Calculated properties

## InGaZnO4 in a low-density amorphous state at 5.53 g/cm³, O atom (neighbours Ga at 1.90 Å (which has 4 O), Ga at 1.95 Å (4 O), Zn at 2.09 Å (4 O), In at 2.31 Å (4 O); 2.86 Å from the defect) at an O vacancy (charge +2; the missing O was bonded to 1 In and 2 Ga; nearest metals In at 2.1 Å, Ga at 2.6 Å, Ga at 2.6 Å, In at 3.3 Å and Zn at 3.4 Å)
r²SCAN results
remark: such values missed their lab check; a learned potential made the glass; the sign means little, as η is near 1
quadrupole coupling C_Q of ¹⁷O: -2.25 MHz
field-gradient asymmetry η: 0.93